## C54 titanium digermanide(100) surface, 3.8 Å film
WC results
density of states within about 0.2 eV of the Fermi energy: 0.700 states/eV per atom